Computed values

[r²SCAN+rVV10] Fr2NaAlP2 [Ibam]: volume = 29.8 Å³ per atom
[r2SCAN] Y2MnGa3 [P63/mmc]: volume = 19.4 Å³ per atom
[r2SCAN] La2MgGe3 [Pnma]: volume = 25.3 Å³ per atom
[r2SCAN] Ca2LaZn2Ga2 [R-3m]: volume = 26.2 Å³ per atom
[r2SCAN] AgPt2Se3 [P-3m1]: volume = 20.9 Å³ per atom
[r2SCAN] LaAu [Cmcm]: volume = 27.7 Å³ per atom
[r2SCAN] Ni7RhPt2 [P-1]: volume = 12.1 Å³ per atom
[r2SCAN] MgPd4Sn [C2/m]: volume = 16.0 Å³ per atom
[r2SCAN] HfTaC [P3m1]: volume = 14.9 Å³ per atom
[r2SCAN] Cu4AuSn [F-43m]: volume = 14.2 Å³ per atom
[r²SCAN+rVV10] Na2Cd3Br8 [C2/m]: volume = 28.8 Å³ per atom
[r2SCAN] CuInF5 [C2/c]: volume = 13.3 Å³ per atom
[r2SCAN] Sc4HfAl2 [R-3m]: volume = 21.4 Å³ per atom
[r2SCAN] CaLa3Ge2 [Pmc21]: volume = 30.1 Å³ per atom
[r2SCAN] CsLiThF6 [P312]: volume = 20.8 Å³ per atom
[r²SCAN+rVV10] RbMgZnCl5 [C2/c]: volume = 25.9 Å³ per atom